At the r2SCAN+D3(BJ) level, α-sodium antimony disulfide (initial space group C2/c) (remark: doubtful: it includes the strain energy of another functional's geometry) shows an energy difference ΔE with respect to the C2/m phase of -22.77 meV atom⁻¹.
At the DFT-LDA level, niobium ditelluride [Pa-3] (remark: doubtful: it includes the strain energy of another functional's geometry) shows an energy difference ΔE with respect to the C2/m phase of 414.5 meV atom⁻¹.
At the HSE level, wurtzite indium(III) antimonide (remark: doubtful: it includes the strain energy of another functional's geometry) shows an energy difference ΔE with respect to the C2/m phase of -326.1 meV atom⁻¹.
At the rVV10+SOC level, O [Cmme] shows an energy difference ΔE with respect to the C2/m phase of -79.13 meV atom⁻¹.